{"formula": "wurtzite AlN(0001) slab between two HfN(110) contacts held at equal potential", "case": "8 cation planes thick, rock-salt HfN strained to fit the film, abrupt single-domain model, at the interface that the polarization points toward", "xc": "r2SCAN+rVV10", "remark": "not checked against measurements; the film reconstructed here", "N_contacts/A for Al(film)–Hf(electrode) [per nm²]": 24.0, "minimum distance between Al in the film and Hf in the electrode [Å]": 2.73, "avg. contact length, film Al to electrode Hf [Å]": 3.02}